1. gaseous WCl(NH2), name: amidochlorotungsten: CCSD(T)//ωB97X-D3(BJ) (remark: not checked against measurements) anion vertical detachment energy 1.37 eV
2. gaseous RuI4, name: ruthenium tetraiodide: ωB97M-V//ωB97X-D3(BJ) (remark: not checked against measurements; a ground state's spin is unsure; probably a little low, as the bonds to iodine come out too short) anion vertical detachment energy 4.42 eV
3. gaseous ZrCl(NMe2), name: chloro(dimethylamido)zirconium: ωB97M-V//ωB97X-D3(BJ) (remark: not checked against measurements) anion vertical detachment energy 0.95 eV
4. gaseous MoH2Cl4, name: tetrachlorodihydridomolybdenum: ωB97M-V//ωB97X-D3(BJ) (remark: not checked against measurements) anion vertical detachment energy (the anion is rearranged) 3.41 eV